Computed values

At the r2SCAN level, La3Pt3Zn [Cmcm, no. 63] shows a unscreened plasma energy of free electrons of 3.04 eV, a least unscreened plasma energy over polarisations of 2.40 eV, a lowest plasmon of 11.66 eV, a plasmonic quality −ε1/ε2 at 633 nm of 0.41, a sunlight absorbed by an opaque piece of 41 % and a daylight through a 10 nm film of 34 %. At the r2SCAN level, Hf4GeP [P4/mcc, no. 124] shows a unscreened plasma energy of free electrons of 3.79 eV, a least unscreened plasma energy over polarisations of 2.24 eV, a lowest plasmon of 18.97 eV, a sunlight absorbed by an opaque piece of 46 %, a daylight through a 10 nm film of 24 % and a width of hyperbolic range of 0.00 eV. At the r²SCAN+rVV10 level, Sr2C2At [C2/c, no. 15] shows a unscreened plasma energy of free electrons of 2.22 eV, a least unscreened plasma energy over polarisations of 1.43 eV, a lowest plasmon of 1.80 eV, a width of clear window above plasmon of 0.07 eV, a sunlight absorbed by an opaque piece of 74 % and a daylight through a 10 nm film of 76 %. At the r2SCAN level, Hf4WIn3 [P4/mmm] shows a unscreened plasma energy of free electrons of 3.65 eV, a least unscreened plasma energy over polarisations of 1.38 eV, a lowest plasmon of 14.74 eV, a sunlight absorbed by an opaque piece of 44 %, a daylight through a 10 nm film of 20 % and a width of hyperbolic range of 0.00 eV. At the r2SCAN level, Nb6NiRu5 [C2/m, no. 12] shows a unscreened plasma energy of free electrons of 3.32 eV, a least unscreened plasma energy over polarisations of 2.95 eV, a lowest plasmon of 12.29 eV, a sunlight absorbed by an opaque piece of 36 %, a daylight through a 10 nm film of 12 % and a width of hyperbolic range of 0.00 eV. At the r²SCAN+rVV10 level, Sr2SnBiN [P4/mmm] shows a unscreened plasma energy of free electrons of 3.70 eV, a least unscreened plasma energy over polarisations of 3.64 eV, a lowest plasmon of 8.98 eV, a plasmonic quality −ε1/ε2 at 633 nm of 0.41, a sunlight absorbed by an opaque piece of 45 % and a daylight through a 10 nm film of 38 %. At the r2SCAN level, PdPtGa [Pnma] shows a unscreened plasma energy of free electrons of 4.63 eV, a least unscreened plasma energy over polarisations of 3.16 eV, a lowest plasmon of 18.54 eV, a plasmonic quality −ε1/ε2 at 633 nm of 0.24, a sunlight absorbed by an opaque piece of 39 % and a daylight through a 10 nm film of 24 %. At the r2SCAN level, LaRhPdSn [P-6m2, no. 187] shows a unscreened plasma energy of free electrons of 4.58 eV, a least unscreened plasma energy over polarisations of 3.01 eV, a lowest plasmon of 11.98 eV, a plasmonic quality −ε1/ε2 at 633 nm of 0.12, a sunlight absorbed by an opaque piece of 43 % and a daylight through a 10 nm film of 36 %.